Computed values

| compound | symmetry | theory | highest spin moment of any atom [μB] |
|---|---|---|---|
| ZnFePO5 | P-1, #2 | GGA-PBEsol | 3.515 |